| formula | symmetry | system | theory | remark | result |
|---|---|---|---|---|---|
| ordered Sn<sub>0.5</sub>Ge<sub>0.5</sub> | R-3m | (0001)-oriented surface, d<sub>slab</sub> = 7.1 Å, hydrogen termination | PET-OMat-S (machine-learned potential) | - | surface energy relative to the bulk and H2 molecules 0.351 J/m² |
| BiSi<sub>2</sub>NbO<sub>8</sub> | I-4m2 | - | DFT-PBEsol | without LO-TO splitting | highest zone-center phonon frequency 1039 cm-1 |
| BaPtSb | P-6m2 | neutral Sb vacancy, 24-atom cell | DFT-r2SCAN | - | mean outward shift of the defect site's first shell of neighbours 0.200 Å; largest shift of a host atom 0.200 Å |
| K<sub>2</sub>PtC<sub>2</sub> | P-3m1 | (11-20)-oriented surface, slab thickness = 10.4 Å | DFT-r2SCAN | - | mean distance to the nearest neighbour 2.030 Å; distance between the film's outermost nuclei 7.734 Å; shortest distance between two atoms 1.267 Å |
| ordered AlP<sub>0.5</sub>As<sub>0.5</sub> | R3m | (11-20)-oriented surface, slab thickness = 5.9 Å | PBE0@PBE | - | ionization energy 6.24 eV |
| Zn2SiO4 | I-42d | Sb substituting for Si, 1 in 4 | DFT (LDA) | doubtful | net spin moment of the cell 0.408 μB; largest spin moment on one atom 0.082 μB |
| Sr2In2GaPb | P3m1 | neutral Ga interstitial, 24-atom cell | PBE+D3 | - | density of states within about 0.4 eV of the Fermi level 0.374 states/eV per atom |
| AgCuS | Cmcm | (100) surface, 5.9 Å film | vdW-DF-C09 | doubtful: it includes the strain energy of another functional's geometry | surface energy 0.65 J/m2 |
| Nb<sub>2</sub>CN | R-3m | (11-20)-oriented surface, slab thickness = 6.3 Å | DFT-PBEsol | - | density of states within about 0.2 eV of the Fermi level 0.560 states/eV per atom |
| ordered Sc<sub>0.4</sub>In<sub>0.4</sub>Al<sub>0.2</sub>N | R3m | neutral point defect V<sub>In</sub> (site 2 of 2), 40-atom supercell | DFT-PBEsol | - | mean outward shift of the defect site's first shell of neighbours 0.101 Å; largest shift of a host atom 0.117 Å |
| GaAl<sub>2</sub>N<sub>3</sub> | P6<sub>3</sub>mc | neutral point defect V<sub>N</sub> (next to 1 Al and 3 Ga), 48-atom supercell | DFT-PBE | - | mean outward shift of the defect site's first shell of neighbours -0.066 Å; largest shift of a host atom 0.090 Å |
| Mo<sub>2</sub>Co<sub>2</sub>NiSi<sub>4</sub> | P3m1 | (11-20)-oriented surface, slab thickness = 3.7 Å | DFT-PBEsol | - | density of states within about 0.2 eV of the Fermi level 0.794 states/eV per atom |